DFT (PBEsol) predicts that a Ni substitutional on Mg ($\mathrm{Ni_{Mg}}$) in α-Mg$_2$C$_3$ (dopant: Ni, 12.5%) (remark: doubtful: the moment doesn't fit the electron count, so bands are partly filled on this k-mesh) has a net spin moment of the cell of 1.549 μB and a largest spin moment on one atom of 0.862 μB.

AM05 predicts that a Sc substitutional on Sr ($\mathrm{Sc_{Sr}}$) in SrBa$_2$Cl$_6$ (Immm) (on 1 of 4 sublattice sites) has a net spin moment of the cell of 1 μB and a largest spin moment on one atom of 0.889 μB.